{"compound": "ZrNiRuAl", "space_group": "F-43m", "method": "r2SCAN meta-GGA", "mean Bader charge (Zr) [e]": 1.56, "mean Bader charge (Ni) [e]": -0.92, "mean Bader charge (Ru) [e]": -2.07, "mean Bader charge (Al) [e]": 1.43}
{"compound": "Ag2Mg3(AsO4)3", "space_group": "C2/c", "method": "r2SCAN meta-GGA", "mean Bader charge (Ag) [e]": 0.82, "mean Bader charge (Mg) [e]": 1.78, "mean Bader charge (As) [e]": 2.85, "mean Bader charge (O) [e]": -1.29}